Computed values

trigonal In2Al2AsBi3 (P3m1) | DFT (LDA) | formation energy -0.03 eV/atom
rhombohedral Mg2AlB6 (R-3m) | rSCAN (remark: doubtful: it includes the strain energy of another functional's geometry) | formation energy -0.19 eV/atom
cubic Rb5Li3O4 (P-43m) | MACE-MPA-0 (machine-learned potential) | formation energy -0.96 eV/atom
cubic ScPtCuZn (F-43m) | DFT (PBEsol) | formation energy -0.62 eV/atom
trigonal Hg2Zn4S3Te3 (P3m1) | DFT (PBEsol) | formation energy -0.38 eV/atom
orthorhombic Ti4Si3Pt (Cmmm) | hybrid DFT (HSE06) | formation energy -0.74 eV/atom
monoclinic Cu2Ga2SeSTe2 (C2) | SevenNet-l3i5 (machine-learned potential) | formation energy -0.38 eV/atom
hexagonal TaNi6Ga (P-6m2) | DFT (PBEsol) | formation energy -0.32 eV/atom
cubic IrAl2 (Fm-3m) | revTPSS | formation energy -0.58 eV/atom
orthorhombic BaSrMg4In2Ga2 (Amm2) | DFT (LDA) | formation energy -0.36 eV/atom
tetragonal La6CuAuGa4 (I4/mmm) | SOGGA | formation energy -0.49 eV/atom
monoclinic RbCsI2O6 (Pm) | DFT (PBEsol) | formation energy -1.07 eV/atom
hexagonal KCdP (P-6m2) | PET-OMAD-S (machine-learned potential) | formation energy -0.33 eV/atom
rhombohedral Bi3ScSe3Te3 (R3m) | r2SCAN+D3(BJ) | formation energy -0.63 eV/atom
SnCdZn6Se8 (P-42m) | DFT (r2SCAN) | formation energy -0.69 eV/atom
ScIrRhSi2 (I-4m2) | SevenNet-l3i5 (machine-learned potential) | formation energy -1.02 eV/atom